First-principles data

otherwise H-terminated Si(001)-2×1, band of the umbrella of GeH3 bonded to Ge (2 modes per cell) at the reacting site after the step Ge2H6(g) → GeH3* + GeH3* (at neighbouring atoms of two dimers in one row (bare Ge and bare Ge)), 2.4 nm² surface cell / r2SCAN+rVV10 (remark: the product may have lower forms) / harmonic wavenumber of the band's lowest mode: 758 cm-1 / harmonic wavenumber of the band's highest mode: 778 cm-1
α-cristobalite SiO2(101) with 4.9 OCH3 per nm², band of the Si-O stretch of O bonded to C and Si (mixed with the motion of the slab's own bonds; O-C stretch of CH3 bonded to O; 8 modes per cell), 1.6 nm² cell / r2SCAN+rVV10 (remark: such values missed their lab check in r2SCAN+rVV10; less sure, as it couples to atoms that were held) / harmonic wavenumber of the band's lowest mode: 821 cm-1 / harmonic wavenumber of the band's highest mode: 850 cm-1 / harmonic wavenumber (as seen by a field normal to the surface): 850 cm-1 / harmonic wavenumber (as seen by a field parallel to the surface): 828 cm-1
β-Si₃N₄(0001) covered with NH₂ (6.0 nm⁻²) and NH (6.0 nm⁻²), band of the antisymmetric C-H stretch of CH3 bonded to Si (4 modes per cell) at the reacting site after the step N-H* + SiMe2(NMe2)2 → N-SiMe2(NMe2)* + HNMe2, 1.5 nm² surface cell / r2SCAN+rVV10 (remark: such values missed their lab check in r2SCAN+rVV10; the product may have lower forms) / harmonic wavenumber of the band's lowest mode: 3075 cm-1 / harmonic wavenumber of the band's highest mode: 3091 cm-1
clean Ru(0001) surface, band of the antisymmetric Ru-O stretch of O bonded to three Ru (2 modes per cell) at the reacting site after the step MoO2Cl2 → MoOCl2* + O*, 1.0 nm² surface cell / r2SCAN+rVV10 (remark: such values missed their lab check in r2SCAN+rVV10; the product may have lower forms) / harmonic wavenumber of the band's lowest mode: 433 cm-1 / harmonic wavenumber of the band's highest mode: 441 cm-1
fluorinated β-Ga2O3(010), with 2.9 terminal F and 8.7 bridging F per nm², band of the Ga-F stretch of F bonded to Ga (4 modes per cell), 1.4 nm² surface cell / r2SCAN+rVV10 (remark: such values missed their lab check in r2SCAN+rVV10; noisy force constants) / harmonic wavenumber of the band's lowest mode: 674 cm-1 / harmonic wavenumber of the band's highest mode: 683 cm-1 / harmonic wavenumber (as seen by a field normal to the surface): 683 cm-1 / harmonic wavenumber (as seen by a field parallel to the surface): 674 cm-1
AlN(10-10) fully covered with Al–NH₂ and N–H groups (one adsorbate per top-layer Al or N), band of the scissor of NH2 bonded to Al (6 modes per cell) at the reacting site before the step N-H* + HfCl4 → N-HfCl3* + HCl, 0.9 nm² surface cell / r2SCAN+rVV10 / harmonic wavenumber of the band's lowest mode: 1557 cm-1 / harmonic wavenumber of the band's highest mode: 1591 cm-1
hydroxylated monoclinic HfO₂(-111) with terminal and bridging OH densities of 2.3 and 2.3 nm⁻² respectively, band of the symmetric C-H stretch of CH3 bonded to N (2 modes per cell) at the reacting site after the step O-H* + SiMe2(NMe2)2 → O-SiMe2(NMe2)* + HNMe2, 1.3 nm² surface cell / r2SCAN+rVV10 (remark: such values missed their lab check in r2SCAN+rVV10; the product may have lower forms) / harmonic wavenumber of the band's lowest mode: 2982 cm-1 / harmonic wavenumber of the band's highest mode: 3000 cm-1 / harmonic wavenumber (as seen by a field normal to the surface): 2990 cm-1 / harmonic wavenumber (as seen by a field parallel to the surface): 2998 cm-1
(2×1)-reconstructed Ge(100) surface with each dimer atom capped by a single H, band of the symmetric C-H stretch of CH2 bonded to C and N (2 modes per cell) at the reacting site after the step Ge-H* + Hf(NEtMe)4 → Ge-Hf(NEtMe)3* + HNEtMe, 1.3 nm² surface cell / r2SCAN+rVV10 (remark: the product may have lower forms) / harmonic wavenumber of the band's lowest mode: 2921 cm-1 / harmonic wavenumber of the band's highest mode: 2927 cm-1
hydroxylated α-Al₂O₃(0001) with a bridging OH density of 15.3 nm⁻², band of the O-H stretch of weakly hydrogen-bonded OH bonded to two Al (2 modes per cell) at the reacting site after the step O-H* + O-MoF5* → (O)2MoF4* + HF (earlier: MoF6 binds at O-H and loses F as HF), 1.4 nm² surface cell / r2SCAN+rVV10 (remark: such values missed their lab check in r2SCAN+rVV10; the product may have lower forms) / harmonic wavenumber of the band's lowest mode: 3790 cm-1 / harmonic wavenumber of the band's highest mode: 3803 cm-1
GaN(0001) with OH and H₂O coadsorbed in a 3:1 ratio and occupying all top-layer Ga sites, band of the O-H stretch of hydrogen-bonded OH2 bonded to Ga (the 4th highest in wavenumber of 5 such; 2 modes per cell), 1.0 nm² surface cell / r2SCAN+rVV10 (remark: the slab has an unscreened polarization field) / harmonic wavenumber of the band's lowest mode: 2786 cm-1 / harmonic wavenumber of the band's highest mode: 2796 cm-1
hydroxylated (-111) face of monoclinic-phase ZrO₂ with bridge-bonded OH at an areal density of 4.5 nm⁻², band of the skeletal bend at Zr bonded to seven O (mixed with the skeletal bend at Mo bonded to Cl and four O; 3 modes per cell) at the reacting site after the step O-H* + MoO2Cl2 → O-MoO2Cl* + HCl, 1.3 nm² surface cell / r2SCAN+rVV10 (remark: such values missed their lab check in r2SCAN+rVV10; the product may have lower forms; less sure, as it couples to atoms that were held) / harmonic wavenumber of the band's lowest mode: 474 cm-1 / harmonic wavenumber of the band's highest mode: 526 cm-1 / harmonic wavenumber (as seen by a field normal to the surface): 489 cm-1 / harmonic wavenumber (as seen by a field parallel to the surface): 506 cm-1
amorphous Si2N2O with 1.7 NH2, 3.4 OH and 3.4 NH per nm², band of the N-H stretch of NH bonded to two Si (2 modes per cell), 1.2 nm² cell / r2SCAN+rVV10 (remark: such values missed their lab check in r2SCAN+rVV10; one small patch, and a learned potential made the glass) / harmonic wavenumber of the band's lowest mode: 3510 cm-1 / harmonic wavenumber of the band's highest mode: 3520 cm-1 / harmonic wavenumber (as seen by a field normal to the surface): 3518 cm-1 / harmonic wavenumber (as seen by a field parallel to the surface): 3513 cm-1
Si0.5Ge0.5(100)-(2×1), with one H on each dimer atom, band of the bend of GeH bonded to two Ge and Si (2 modes per cell) at the reacting site after the step Si-H* + Hf(NMe2)4 → Si-Hf(NMe2)3* + HNMe2, 1.2 nm² cell / r2SCAN+rVV10 (remark: one random arrangement of the alloy; the product may have lower forms) / harmonic wavenumber of the band's lowest mode: 569 cm-1 / harmonic wavenumber of the band's highest mode: 601 cm-1
bare Mo(110), band of the in-plane vibration of H bonded to three Mo (mixed with the up-and-down vibration of H bonded to three Mo; 4 modes per cell) at the reacting site after the step H2 → H* + H* (H2 dissociates at a bond to H), 1.1 nm² cell / r2SCAN+rVV10 (remark: such values missed their lab check in r2SCAN+rVV10; the product may have lower forms) / harmonic wavenumber of the band's lowest mode: 793 cm-1 / harmonic wavenumber of the band's highest mode: 815 cm-1